{"formula": "yttrium hafnate pyrochlore", "case": "+1% uniaxial strain along [001]", "xc": "SevenNet-0 (machine-learned potential)", "strain energy [meV atom⁻¹]": 1.038, "axial stress under uniaxial loading (tensile positive) [GPa]": 2.523}
{"formula": "spinel Ni₃O₄", "xc": "PET-OMat-S (machine-learned potential)", "atomic volume [A^3/atom]": 10.3}
{"formula": "monoclinic Li₂AgBr₃", "sg": "C2/m, #12", "xc": "BLYP", "atomic volume [A^3/atom]": 23.9}
{"formula": "Cu2S", "sg": "Pn-3m", "xc": "SevenNet-0+D3(BJ) (machine-learned potential)", "stiffness matrix element C11 [GPa]": 61.36, "stiffness matrix element C12 [GPa]": 73.29, "stiffness matrix element C44 [GPa]": -13.35}